Simulation summary

PBEsol gives Sn₂NiFe in P6/mmm, No. 191 (at 12 GPa) an a of 5.089 Å, a lattice parameter c of 8.376 Å, a mass density of 9.332 g/cc, an avg. NN distance rNN of 2.544 Å, a distance from tin to the closest atom in its first coordination shell of 2.544 Å and a longest Sn–neighbour distance in the first coordination sphere of 2.572 Å.
PBEsol gives Pb2SnNb3O9 in P4/mmm an a of 4.032 Å, a lattice parameter c of 12.09 Å, a mass density of 8.075 g/cc, an avg. NN distance rNN of 2.179 Å, a distance from niobium to the closest atom in its first coordination shell of 2.006 Å and a longest Nb–neighbour distance in the first coordination sphere of 2.024 Å.
PBEsol predicts that NbSi₃C₂Ge₂ in P3m1, No. 156 has an a of 3.043 Å, a lattice parameter c of 28.61 Å, a mass density of 5.013 g/cc, an avg. NN distance rNN of 2.137 Å and a distance from silicon to the closest atom in its first coordination shell of 1.838 Å.
PBEsol gives Ge₃Si₅ in Pmm2, No. 25 (+4.5% biaxial strain in the (001) plane) an a of 4.087 Å, a unit-cell parameter b of 8.169 Å, a lattice parameter c of 5.314 Å, a mass density of 3.354 g/cc, an avg. NN distance rNN of 2.423 Å and a distance from germanium to the closest atom in its first coordination shell of 2.444 Å.